First-principles data

crystal, space group, system, theory, remark, result
SiC, #216, "substitutional Al on the Si site at the C core of the Lomer edge dislocation, Burgers vector 1/2⟨110⟩, line along ⟨110⟩, glide plane (001), core structure: 5/7 ring, one defect per 12.3 Å of line", HSE06 on r2SCAN geometries, the same calculation in r2SCAN missed its lab check in Si; the crystal between the cell's cores is strongly sheared, binding energy to the dislocation in charge state -1 (positive = attractive) 1.22 eV
W, Im-3m, "interstitial O at the 1/2⟨111⟩ 71° mixed dislocation, Burgers vector 1/2⟨111⟩, line along ⟨111⟩, glide plane (110), one defect per 8.2 Å of line", r2SCAN on PBEsol geometries, this method missed its lab check, "defect–dislocation binding energy, positive for attraction 2.86 eV"
GaN, #186, "P_N at a c-type screw threading dislocation, Burgers vector [0001], line along [0001], lowest core structure found, one defect per 10.4 Å of line", HSE06 on r2SCAN geometries, "the same calculation in r2SCAN missed its lab check in Si; the core shifts or is rebuilt, so it depends on the defects' spacing", "defect–dislocation binding energy at midgap E_F, q = +2 at the core and q = 0 in the bulk, positive for attraction 3.52 eV; binding energy to the dislocation in charge state +1 (positive = attractive) 4.84 eV; binding energy to the dislocation in charge state 0 (positive = attractive) 3.11 eV"
GaAs, F-43m, "P on Ga's site at the As core of the 90° Shockley partial, Burgers vector 1/6⟨112⟩, line along ⟨110⟩, glide plane (111), core structure: glide set, with the double-period reconstruction, one defect per 16.0 Å of line", HSE06 on r2SCAN geometries, "the same calculation in r2SCAN missed its lab check in Si; the core shifts or is rebuilt, so it depends on the defects' spacing; includes the potential of a charged line, which depends on the cell", "defect–dislocation binding energy at midgap E_F, q = -1 at the core and q = +2 in the bulk, positive for attraction 1.09 eV"
Si, Fd-3m, "Ni on Si's site at the Lomer edge dislocation, Burgers vector 1/2⟨110⟩, line along ⟨110⟩, glide plane (001), core structure: 5/7 ring, one defect per 15.4 Å of line", r2SCAN meta-GGA, this method missed its lab check; the crystal between the cell's cores is strongly sheared, "defect–dislocation binding energy at midgap E_F, q = 0 at the core and q = -1 in the bulk, positive for attraction 1.13 eV; binding energy to the dislocation in charge state 0 (positive = attractive) 1.10 eV; binding energy to the dislocation in charge state -1 (positive = attractive) 1.07 eV"
Ge, #227, "Sn substituting for Ge at the 90° Shockley partial, Burgers vector 1/6⟨112⟩, line along ⟨110⟩, glide plane (111), core structure: glide set, with the double-period reconstruction, one defect per 16.1 Å of line", r2SCAN meta-GGA, this method missed its lab check in Si, binding energy to the dislocation in charge state 0 (positive = attractive) 0.36 eV
Rh, #225, "substitutional Ir (Rh site) at the 1/2⟨110⟩ dislocation of edge character, Burgers vector 1/2⟨110⟩, line along ⟨112⟩, glide plane (111), one defect per 9.3 Å of line", DFT (PBEsol), "the same calculation in r2SCAN missed its lab check in other metals; only the best place tried, as it's hardly bound or is repelled", "defect–dislocation binding energy, positive for attraction 0.02 eV"
Mo, #229, "gold replacing molybdenum at the 71-degree mixed (1/2)⟨111⟩ dislocation, Burgers vector 1/2⟨111⟩, line along ⟨111⟩, glide plane (110), one defect per 8.1 Å of line", DFT (PBEsol), the same calculation in r2SCAN missed its lab check in other metals, "defect–dislocation binding energy, positive for attraction 1.01 eV"
Ru, #194, "Zr substituting for Ru at the basal ⟨a⟩ edge dislocation, Burgers vector 1/3⟨11-20⟩, line along ⟨1-100⟩, glide plane (0001), one defect per 9.3 Å of line", DFT (PBEsol), the same calculation in r2SCAN missed its lab check in other metals, "defect–dislocation binding energy, positive for attraction 2.12 eV"
AlN, #186, "gallium on the aluminum sublattice at a threading mixed dislocation with b = 1/3⟨11-23⟩, Burgers vector 1/3⟨11-23⟩, line along [0001], glide plane (1-100), lowest core structure found, one defect per 10.0 Å of line", HSE06 on r2SCAN geometries, the same calculation in r2SCAN missed its lab check in Si; may not be converged with the cell's size, "defect–dislocation binding energy at E_F = E_V + 1.35 eV, positive for attraction 0.29 eV; defect–dislocation binding energy at E_F = E_V + 4.15 eV, positive for attraction 1.73 eV"
C, #227, "As_C at a Lomer edge dislocation, Burgers vector 1/2⟨110⟩, line along ⟨110⟩, glide plane (001), core structure: 5/7 ring, one defect per 10.1 Å of line", dielectric-dependent r2SCAN hybrid on r2SCAN geometries, the same calculation in r2SCAN missed its lab check in Si; the crystal between the cell's cores is strongly sheared, binding energy to the dislocation in charge state +1 (positive = attractive) 5.03 eV
Cu, #225, "substitutional Ta (Cu site) at the 1/2⟨110⟩ dislocation of edge character, Burgers vector 1/2⟨110⟩, line along ⟨112⟩, glide plane (111), one defect per 8.7 Å of line", r2SCAN on PBEsol geometries, this method missed its lab check, "defect–dislocation binding energy, positive for attraction 0.32 eV"